First-principles data

| Compound | Symmetry | Case | Functional | Incompressibility [GPa] |
|---|---|---|---|---|
| V$_{4}$MnCrAl$_{2}$ | Pmmm | SL with (m, n) = (2, 2) | PET-OMat-S (machine-learned potential) | 144 |